DFT results

Calculations on RhPSe (space group Pca21) with r2SCAN yield a modulus of elasticity in shear of 101 GPa, a tensile modulus of 249 GPa, a lateral contraction ratio ν of 0.23, a density ρ of 7.13 g/cm3, a bulk modulus of 154 GPa and a universal anisotropy index A^U of 0.29. In the lab, RhPSe (pyrite type, P213) shows a density of 7.26 g/cm³ (298 K, ordered, X-ray density).
With r2SCAN+rVV10, we obtain for Y₆Sb₅S (space group C2/m, monoclinic) a modulus of elasticity in shear of 44.2 GPa, a tensile modulus of 109 GPa, a lateral contraction ratio ν of 0.24, a density ρ of 5.78 g/cm3, a bulk modulus of 69.3 GPa and a universal anisotropy index A^U of 0.89.
Calculations on C₂H₆N₈O₅ (space group P1̄, triclinic) with r2SCAN+rVV10 yield a modulus of elasticity in shear of 7.0 GPa, a tensile modulus of 18.9 GPa, a lateral contraction ratio ν of 0.34, a density ρ of 1.91 g/cm3, a bulk modulus of 17.1 GPa and a universal anisotropy index A^U of 5.7.
Calculations on ScTi₂Pd₉ (space group P4/mmm, tetragonal) with r2SCAN yield a modulus of elasticity in shear of 88.2 GPa, a tensile modulus of 228 GPa, a lateral contraction ratio ν of 0.29, a density ρ of 10.1 g/cm3, a bulk modulus of 184 GPa and a universal anisotropy index A^U of 0.39.
With r2SCAN, we obtain for BaTaRuAs2 (space group I-4m2) a modulus of elasticity in shear of 25.4 GPa, a tensile modulus of 69.4 GPa, a lateral contraction ratio ν of 0.37, a density ρ of 8.44 g/cm3, a bulk modulus of 86.3 GPa and a universal anisotropy index A^U of 0.34.
Calculations on CuInSnSe4 (space group I-4) with r2SCAN+rVV10 yield a modulus of elasticity in shear of 19.2 GPa, a tensile modulus of 48.9 GPa, a lateral contraction ratio ν of 0.28, a density ρ of 5.52 g/cm3, a bulk modulus of 36.5 GPa and a universal anisotropy index A^U of 1.0. When CuInSnSe4 (tetragonal) is measured, the density is 5.58 g/cm³ (calculated from X-ray cell).
Calculations on La₄Sb₂O (space group I4/mmm, tetragonal) with r2SCAN+rVV10 yield a modulus of elasticity in shear of 32.3 GPa, a tensile modulus of 84.0 GPa, a lateral contraction ratio ν of 0.30, a density ρ of 6.72 g/cm3, a bulk modulus of 68.4 GPa and a universal anisotropy index A^U of 0.52.
Calculations on Ca₂AlSn (space group P2₁/m, monoclinic) with r2SCAN yield a modulus of elasticity in shear of 28.2 GPa, a tensile modulus of 68.7 GPa, a lateral contraction ratio ν of 0.22, a density ρ of 3.19 g/cm3, a bulk modulus of 40.3 GPa and a universal anisotropy index A^U of 0.39.